| Compound | Space group | Functional | N(E) within ~0.4 eV of E<sub>F</sub> [states/eV per atom] |
|---|---|---|---|
| CuAuLi8 | I41/a | r²SCAN+SOC | 0.338 |